Simulation summary

When CuZn2GaTe4 [I-42m] is calculated with r²SCAN+rVV10, from the elastic constants, the longitudinal sound speed of a polycrystal is 3.93 km/s, the shear sound speed of a polycrystal is 2.13 km/s and the Debye temperature from the elastic constants is 233 K.

When the spinel Ga<sub>2</sub>O<sub>4</sub>Zn(100) surface is calculated with HSE06, as a correction to r²SCAN, the ionisation energy by HSE06 is 7.54 eV and the electron affinity by HSE06 is 3.14 eV.

We ran the study of adsorption in HSE06+D4 (starting from r²SCAN's structures) on the (01-12) surface of Ti8C4N [R-3m] and found that its adsorption energy of O by HSE06+D4 is -3.88 eV.

We ran DFT (r2SCAN) on Cr4ZnGaC2 [P-6m2] and found that its volume is 11.9 Å³/atom.

When Zr2Cd3 [I4/mmm] is calculated with DFT (r2SCAN) (remark: the magnetic order is undecided), the largest atomic moment is 0.51 μB, the magnetisation is 0.16 T, the size of the spin polarisation at Fermi level is 20 % and the lead of parallel spins over the best other order is 1 meV per magnetic atom.

We ran DFT (r2SCAN) on the rhombohedral CuRh<sub>3</sub>Sr<sub>2</sub>(0001) surface [R-3m] and found that its surface energy is 0.96 J/m2.

We ran HSE06+D3 on tetragonal Ag<sub>2</sub>BeSnTe<sub>4</sub> [I-42m] and found that its formation energy is -0.17 eV/atom.

We ran DD-r²SCANH with spin-orbit coupling on tetragonal AgAlMg<sub>2</sub>S<sub>4</sub> [I-42m] and found that its theoretical band gap is 4.42 eV.

We ran DFT-LDA on orthorhombic Cu<sub>3</sub>PtY<sub>4</sub> [Pmm2] and found that its volume is 20.3 Å³/atom.

We ran DFT (r2SCAN) on cubic Cu<sub>2</sub>GaHf [Fm-3m] and found that its formation energy is -0.29 eV/atom.

We ran DFT (r2SCAN) on LiV64Si31C32 [P-6m2] and found that its net magnetic moment is 0.00 μB/atom.

We ran r²SCAN+U on trigonal HgMnO<sub>6</sub>Te [P312] and found that its shear modulus is 36 GPa and its Young's modulus is 100 GPa.

We ran RPBE on the (110) surface of BiPtTe [P213] and found that its surface energy is 0.39 J/m2.

When orthorhombic Ag<sub>2</sub>CaZn<sub>3</sub> [Cmmm] is calculated with DFT (r2SCAN), the volume is 18.5 Å³/atom.

When an Al<sub>Si</sub> center in orthorhombic O<sub>2</sub>Si [Ibam] is calculated with the study of a defect in DD-RSH-CAM (with r²SCAN's lattice and size correction), the defect's donor level by DD-RSH-CAM, below the conduction-band bottom is 8.69 eV, the defect's acceptor level by DD-RSH-CAM, above the valence-band top is 3.66 eV and the defect's deepest level by DD-RSH-CAM, from the nearer band edge is 3.66 eV.

We ran r²SCAN+rVV10 on orthorhombic LiSn<sub>3</sub>Te<sub>4</sub> [Cmmm] and found that its theoretical band gap is 0.00 eV.

When the (001) surface of Li2TmPd2 [I4/mmm] is calculated with RPBE, the adsorption energy of H by RPBE is -0.08 eV, the adsorption energy of S by RPBE is -2.11 eV and the adsorption energy of H less that of S by RPBE is 2.03 eV.

We ran DFT (r2SCAN) on tetragonal CuFe<sub>4</sub>Ti<sub>5</sub> [P4/mmm] and found that its formation energy is -0.19 eV/atom.

When Ca26MnO27 [Fm-3m] is calculated with r²SCAN0, the formation energy is -3.17 eV/atom.

When orthorhombic BMoTi [Cmcm] is calculated with RPA on RPBE's orbitals, for r²SCAN+rVV10's lowest face, the surface energy by the RPA is 2.94 J/m².

When stannite Cu<sub>2</sub>GeHgS<sub>4</sub> [I-42m] is calculated with r²SCAN+rVV10, the density is 5.59 g/cm³, the energy above competing phases is -1 meV/atom and the cohesive energy is 3.55 eV/atom. In experiments on it, the density is 5.5339 g/cm³ (tetragonal, low-temperature modification, X-ray density).

When monoclinic AlCuSTe [Cc] is calculated with hybrid DFT (HSE06), the theoretical band gap is 2.51 eV.

We ran DFT (r2SCAN) on K2NiAs2 [Cmcm] and found that its theoretical band gap is 0.35 eV.

When Cu3Au-type Pt<sub>3</sub>Sn is calculated with DFT-LDA, the density is 18.55 g/cm³, the energy above competing phases is -67 meV/atom and the states at Fermi level is 0.31 per eV per atom.

When monoclinic Al<sub>12</sub>O<sub>24</sub>Se<sub>2</sub>Sr<sub>7</sub>Zr [Cm] is calculated with DFT (r2SCAN), the shear modulus is 32 GPa and the Young's modulus is 85 GPa.

When the (0001) surface of h-BN [P63/mmc] is calculated with r²SCAN+rVV10, the surface energy is 0.21 J/m2.

When the tetragonal Au<sub>2</sub>BaO<sub>4</sub>(110) surface [I4<sub>1</sub>/a] is calculated with DFT (r2SCAN), the adsorption energy of H2O by the try's functional is -0.90 eV.

We ran DFT (r2SCAN) on the (11-20) surface of Cu3Si [P63/mmc] and found that its work function is 4.66 eV.

When BaTi6O12 [I4/m] is calculated with r²SCAN+U, the formation energy is -3.32 eV/atom.

We ran HSE06+D3 on rhombohedral F<sub>48</sub>SSe<sub>7</sub> [R-3] and found that its theoretical band gap is 7.25 eV.

When tetragonal Ag<sub>2</sub>P<sub>2</sub>Si [I-42d] is calculated with hybrid DFT (HSE06), the volume is 18.4 Å³/atom.

We ran r²SCAN+rVV10 on cubic GeMo<sub>4</sub>S<sub>8</sub> [F-43m] and found that its formation energy is -0.84 eV/atom.